Calculated properties

the aqueous conversion of [Co(C3H10N2)(H2O)4]²⁺ (octahedral, quartet, ligand bound by 2 amine N) to [Co(C3H10N2)(H2O)3]²⁺ (trigonal bipyramidal, quartet, ligand bound by 2 amine N), balanced by liquid water; ligand, in any protonation state: 1,3-diaminopropane | ωB97M-V/SMD//B3LYP-D4 with no outer waters (remark: not checked against measurements) | ΔG°(25 °C) 13.0 kJ/mol
aqueous conversion of [Bi(C2H3N3)(H2O)7]³⁺ (square antiprismatic, singlet, ligand bound by 1 ring N, protonated at ring N) to [Bi(C2H3N3)(H2O)6]³⁺ (pentagonal bipyramidal, singlet, ligand bound by 1 ring N, protonated at ring N), balanced by liquid water; ligand, in any protonation state: 1,2,4-triazole | ωB97M-V/SMD//B3LYP-D4 with no outer waters (remark: not checked against measurements) | ΔG°(25 °C) 12.5 kJ/mol
aqueous conversion of [Bi(NH3)(OH)(H2O)4]²⁺ (octahedral, singlet) to [Bi(NH3)(OH)(H2O)4]²⁺ (pentagonal pyramidal, singlet) | ωB97M-V/SMD//B3LYP-D4 with 12 explicit outer waters and a learned potential's vibrations (remark: not checked against measurements; unsure by about 10 kJ/mol) | ΔG°(25 °C) 26.0 kJ/mol
aqueous conversion of [Ti(SO3)(OH)2(H2O)2] (distorted octahedral, singlet, ligand bound by 2 O) to [Ti(SO3)(OH)2(H2O)3] (octahedral, singlet, ligand bound by 1 O), balanced by liquid water; ligand, in any protonation state: sulfite | PBE0-D3(BJ)/SMD//B3LYP-D4 with no outer waters (remark: not checked against measurements) | ΔG°(25 °C) 22.4 kJ/mol
aqueous conversion of [In(C2H2O2S)(H2O)4]⁺ (distorted octahedral, singlet, ligand bound by 1 carboxyl O and 1 thiol S) to [In(C2H2O2S)(H2O)5]⁺ (pentagonal bipyramidal, singlet, ligand bound by 1 carboxyl O and 1 thiol S), balanced by liquid water; ligand, in any protonation state: thioglycolate | LC-ωPBE-D3(BJ)/SMD//B3LYP-D4 with no outer waters (remark: not checked against measurements) | ΔG°(25 °C) 27.9 kJ/mol
aqueous conversion of [Cu(C3H6NO3)(H2O)2] (distorted seesaw, singlet, ligand bound by 1 alcohol OH and 1 amine N, protonated at coordinated alcohol O) to [Cu(C3H6NO3)(H2O)3] (tetrahedral, singlet, ligand bound by 1 amine N, protonated at alcohol O), balanced by liquid water; ligand, in any protonation state: L-serinate | PBE0-D3(BJ)/SMD//B3LYP-D4 with no outer waters (remark: not checked against measurements; a structure keeps a stray imaginary mode) | ΔG°(25 °C) 14.5 kJ/mol
aqueous conversion of [Sr(C6H4O2)(H2O)6] (distorted dodecahedral, singlet, ligand bound by 2 phenolic O) to [Sr(C6H4O2)(H2O)7] (capped square antiprismatic, singlet, ligand bound by 2 phenolic O), balanced by liquid water; ligand, in any protonation state: catecholate | r2SCAN-D4/SMD//B3LYP-D4 with no outer waters (remark: not checked against measurements) | ΔG°(25 °C) 0.9 kJ/mol
the aqueous conversion of [Bi(NH3)2(OH)(H2O)3]²⁺ (roughly octahedral, singlet) to [Bi(NH3)2(OH)(H2O)]²⁺ (seesaw, singlet), balanced by liquid water | LC-ωPBE-D3(BJ)/SMD//B3LYP-D4 with no outer waters (remark: not checked against measurements) | ΔG°(25 °C) -3.1 kJ/mol
aqueous conversion of [In(NH3)3(H2O)3]³⁺ (octahedral, singlet) to [In(NH3)3(H2O)2]³⁺ (trigonal bipyramidal, singlet), stoichiometry completed with H₂O(l) | PBE0-D3(BJ)/SMD//B3LYP-D4 with no outer waters (remark: not checked against measurements) | ΔG°(25 °C) 16.6 kJ/mol
aqueous conversion of [W(OH)2(H2O)4]²⁺ (octahedral, triplet) to [WO(H2O)5]²⁺ (octahedral, singlet), stoichiometry completed with H₂O(l) | ωB97M-V/SMD//B3LYP-D4 with no outer waters (remark: not checked against measurements) | ΔG°(25 °C) -9.2 kJ/mol
conversion of singlet distorted octahedral [HfF(OH)₃(H₂O)₂] to singlet trigonal bipyramidal [HfF(OH)₃(H₂O)] in aqueous solution, stoichiometry completed with H₂O(l) | r2SCAN-D4/SMD//B3LYP-D4 with no outer waters (remark: not checked against measurements) | ΔG°(25 °C) 18.2 kJ/mol
aqueous conversion of [WO2(C3H2O4)(OH)(H2O)]⁻ (distorted octahedral, singlet, ligand bound by 2 carboxyl O) to [WO2(C3H2O4)(OH)]⁻ (trigonal bipyramidal, singlet, ligand bound by 2 carboxyl O), balanced by liquid water; ligand, in any protonation state: malonate | PBE0-D3(BJ)/SMD//B3LYP-D4 with no outer waters (remark: not checked against measurements) | ΔG°(25 °C) 2.0 kJ/mol
aqueous conversion of [TiO(H3SiO4)2(H2O)3] (distorted octahedral, singlet, ligand bound by 2 O, protonated at O ×6) to [Ti(H3SiO4)2(OH)2] (tetrahedral, singlet, ligand bound by 2 O, protonated at O ×6), balanced by liquid water; ligand, in any protonation state: silicate | ωB97M-V/SMD//B3LYP-D4 with no outer waters (remark: not checked against measurements) | ΔG°(25 °C) -16.0 kJ/mol
the aqueous conversion of [Sn(NH3)(H2O)5]²⁺ (distorted pentagonal pyramidal, singlet) to [Sn(NH3)(H2O)3]²⁺ (seesaw, singlet), balanced by liquid water | LC-ωPBE-D3(BJ)/SMD//B3LYP-D4 with no outer waters (remark: not checked against measurements) | ΔG°(25 °C) -13.4 kJ/mol
aqueous conversion of [PbCl3(H2O)]⁻ (seesaw, singlet) to [PbCl3]⁻ (trigonal pyramidal, singlet), stoichiometry completed with H₂O(l) | ωB97M-V/SMD//B3LYP-D4 with 12 explicit outer waters and a learned potential's vibrations (remark: not checked against measurements; unsure by about 10 kJ/mol) | ΔG°(25 °C) 0.0 kJ/mol
aqueous conversion of [Ge(C6H6O7)(OH)2(H2O)] (trigonal bipyramidal, singlet, ligand bound by 1 alcohol O and 1 carboxyl O, protonated at carboxyl O ×2) to [Ge(C6H6O7)(OH)2] (tetrahedral, singlet, ligand bound by 1 alcohol O and 1 carboxyl O, protonated at carboxyl O ×2), balanced by liquid water; ligand, in any protonation state: citrate | r2SCAN-D4/SMD//B3LYP-D4 with no outer waters (remark: not checked against measurements) | ΔG°(25 °C) 6.6 kJ/mol